When a nearest-neighbor Ta$_{\mathrm{Hf}}$–Zr$_{\mathrm{Hf}}$ pair in m-HfO$_{2}$ (charge -1, spin 1, about C1 symmetry, nucleus: Hf with 7 O at 2.06 to 2.25 Å, 3.39 Å from the atom with the most spin) is calculated with HSE06 (remark: hardly checked against measurements for such a metal; the isotropic part lacks core polarization), the A$_{iso}$(¹⁷⁷Hf) is 8.22 MHz and the dipolar ¹⁷⁷Hf hyperfine coupling constant T (A∥ = a$_{iso}$ + 2T) is -0.20 MHz. When a nearest-neighbor F$_{\mathrm{O}}$–Y$_{\mathrm{Zr}}$ pair in ordered Hf$_{0.5}$Zr$_{0.5}$O$_{2}$ (space group #7) (polar orthorhombic phase, Hf and Zr in alternate (001) planes, charge -1, spin 1/2, on the O site with 1 Hf and 2 Zr at a mean 2.11 Å, about C1 symmetry, nucleus: Hf with 7 O at 2.05 to 2.25 Å, 3.24 Å from the atom with the most spin) is calculated with r2SCAN on HSE06 geometries (remark: hardly checked against measurements for such a metal; this charge is never the stable one; the isotropic part lacks core polarization), the A$_{iso}$(¹⁷⁷Hf) is -12.6 MHz and the dipolar ¹⁷⁷Hf hyperfine coupling constant T (A∥ = a$_{iso}$ + 2T) is 2.27 MHz.